First-principles data

Task: estimate the PBEsol result for monoclinic Ag9Cu [C2/m, no. 12].
Answer: formation energy 0.03 eV per atom

Task: estimate the PET-OMat-S (machine-learned potential) result for cubic Cr2Ru [Fd-3m, no. 227].
Answer: formation energy 0.04 eV per atom

Q: What does PET-OMat-S (machine-learned potential) give for monoclinic GaInAl2N4 [C2/m, no. 12] (using the ScInAl2N4 cell parameters)?
A: The shear modulus (Hill average) is 92.64 GPa, the Young's modulus (Hill average) is 233.9 GPa, the Poisson's ratio (Hill average) is 0.262, the longitudinal speed of sound in a polycrystal is 6.964 km/s, the transverse speed of sound in a polycrystal is 3.953 km/s and the elastic Debye temperature is 601.2 K.

Task: estimate the PBEsol result for orthorhombic Mn3CuAl4 [Pmmm, no. 47] (-1.2% biaxial strain parallel to (001)).
Answer: density of states within about 0.2 eV of the Fermi level 0.808 states/eV per atom, spin polarisation near the Fermi level -51.26 %, largest spin moment on one atom 1.912 μB, energy relative to the unstrained cell 4.188 meV/atom and mean in-plane stress, positive in tension -4.476 GPa

Task: estimate the PBEsol+DMFT result for tetragonal NiPdSi [P4/nmm, no. 129].
Answer: largest lasting moment of a d shell in the paramagnet 0.047 μB, largest instantaneous moment of a d shell 0.982 μB and mass enhancement of the quasiparticles 1.142

Q: What does HSE06 give for K2CaZrSe4 [P2/m]?
A: The formation energy is -1.68 eV per atom.

Task: estimate the r2SCAN result for monoclinic In3GaP3As [Cm, no. 8].
Answer: onset of strong absorption (10 per μm) 2.196 eV, reflectance at 589 nm 34.44 %, refractive index at 589 nm 3.803, extinction coefficient at 589 nm 0.369, refractive index at 193 nm 1.356 and extinction coefficient at 193 nm 2.633

Task: estimate the HSE06 result for monoclinic Mn2Pd3Ag4Au2 [C2/m, no. 12] (ferromagnetic configuration).
Answer: formation energy -0.29 eV per atom